Computed values

AlMg [No. 12] was studied in r2SCAN meta-GGA, where its average DOS within approximately ±0.2 eV of the Fermi level equals 0.385 states/eV per atom.

AlCu₂Ag [No. 6] (-1.2% strain applied along the [010] axis) was studied in PET-OMAD-S (machine-learned potential), where its cell volume per atom equals 13.6 Å³ per atom.